{"formula": "triclinic Sc₄AsTeSe₃", "sg": "P1̄", "case": "ordering with P1̄ symmetry, 39% of pairs unlike", "xc": "PET-OMAD-S (machine-learned potential)", "mean atomic volume [Å^3/atom]": 22.5}
{"formula": "rhombohedral Cd₃Mg₂Te₅", "sg": "R3m", "case": "+1.6% equibiaxial strain in (0001)", "xc": "r²SCAN", "mean atomic volume [Å^3/atom]": 35.3}
{"formula": "rhombohedral MgCo₂BiO₆", "sg": "R3", "xc": "PBEsol", "mean atomic volume [Å^3/atom]": 10.0}
{"formula": "hexagonal close-packed Sn", "xc": "PBEsol", "unit cell dimension a [Å]": 3.373, "cell length c [Å]": 5.332, "ρ [g cm⁻³]": 7.505, "average nearest-neighbour interatomic distance [Å]": 3.301, "expt.": "Sn (white tin (β, body-centred tetragonal), I41/amd): density 7.3 g/cm³"}
{"formula": "hexagonal Bi₂Si₃O₉", "sg": "P6₃/m", "case": "P = 8 GPa", "xc": "evGW0@PBEsol", "calculated energy band gap [eV]": 5.55}
{"formula": "tetragonal TaSn", "sg": "I4/mmm", "case": "in the VSn lattice", "xc": "r²SCAN", "average nearest-neighbour interatomic distance [Å]": 2.681, "average Ta-site bond length (13 nearest neighbors) [Å]": 2.917}
{"formula": "tetragonal Sc₅Ag₄Tl", "sg": "P4/mmm", "xc": "WC", "calculated energy band gap [eV]": 0.00}
{"formula": "Hg2Cd4S3Se3", "sg": "P3m1", "case": "-0.8% biaxial strain in the (0001) plane", "xc": "evGW0@r2SCAN", "calculated smallest valence-to-conduction band gap at the same k-point [eV]": 0.845}
{"formula": "beta-FeB", "sg": "Pnma", "xc": "rev-vdW-DF2", "net magnetization [μ_B/atom]": 0.56, "expt.": "saturation moment per atom 0.56 μB (FeB type, bulk magnetic measurements)"}
{"formula": "cubic Nb₆MnMg", "sg": "Pm3̄", "case": "uniaxially strained by -2.4% along [111]", "xc": "HSE06", "DOS near EF (about ±0.2 eV) [states/eV per atom]": 0.520, "E_strained − E_unstrained [meV per atom]": -3.786, "uniaxial stress (tension positive) [GPa]": 3.502}
{"formula": "tetragonal LiHg₂AlSe₄", "sg": "I4̄", "xc": "HSE06", "mean atomic volume [Å^3/atom]": 26.0}
{"formula": "rhombohedral RuPd₃GeSi₃", "sg": "R3", "xc": "PBEsol", "mean atomic volume [Å^3/atom]": 13.8}